Computed values

Task: estimate the r²SCAN result for ordered Rb0.5K0.5SbS2 (No. 5) (+1.6% biaxial strain in the (001) plane, other dimensions held).
Answer: wavenumber of the lowest-lying optical phonon at the Brillouin zone centre (negative if imaginary) 40.52 cm^-1

Q: What does PET-OMat-S (machine-learned potential) give for RhNiMg4 (No. 65) (-3% biaxial strain in the (010) plane, other dimensions held)?
A: The wavenumber of the lowest-lying optical phonon at the Brillouin zone centre (negative if imaginary) is 130.3 cm^-1.

Q: What does GGA-PBEsol give for Ra2SeF2 (No. 139)?
A: The ω_max(Γ) of the simulation cell is 281.5 cm^-1.

Task: estimate the PET-OMat-S (machine-learned potential) result for Zr8Si3Ge (P422).
Answer: atomic volume 19.6 A^3/atom